Computed values

Within DFT-LDA, cubic Cs3ScBr6 (space group Fm-3m, No. 225) is found to have a theoretical direct band gap of 3.223 eV.

monoclinic Fe3Co (space group P2/m, No. 10) was studied in PBEsol+SOC, where its mean density of states in a window of roughly ±0.2 eV centred on E_F equals 0.688 states/eV per atom, its highest spin magnetic moment among all atomic sites equals 2.460 μB and its maximum absolute m_orb over all atomic sites equals 0.078 μB.